Simulation summary

According to optB88-vdW//rev-vdW-DF2, the reaction Ru(EtCp)(dmpd)* → Ru(cyclo[C(CHCH3)CHCHCHCH])(dmpd)* + H* on Ru(0001) precovered with 5.0 H per nm² (1.59 nm² cell, dmpd: 2,4-dimethylpentadienyl) (remark: the same calculation in rev-vdW-DF2 missed its lab check on clean surfaces' barriers; the search may have missed a lower arrangement of the layer; any barrier to entering the layer is left out) has an energy of the transition state relative to the gas-phase reactant of -1.01 eV.